formula	functional	CBO (Al₀.₄₃₇₅Ga₀.₅₆₂₅P − Al₀.₅₆₂₅Ga₀.₄₃₇₅As₀.₁₂₅P₀.₈₇₅) [eV]	VBO (Al₀.₅₆₂₅Ga₀.₄₃₇₅As₀.₁₂₅P₀.₈₇₅ − Al₀.₄₃₇₅Ga₀.₅₆₂₅P) [eV]	calculated Eg(Al₀.₅₆₂₅Ga₀.₄₃₇₅As₀.₁₂₅P₀.₈₇₅) [eV]	calculated Eg(Al₀.₄₃₇₅Ga₀.₅₆₂₅P) [eV]
Al₀.₅₆₂₅Ga₀.₄₃₇₅As₀.₁₂₅P₀.₈₇₅/AlGaP (43.75% Al) (substrate: GaP(001))	HSE06 + SOC	0.080	0.045	2.091	2.216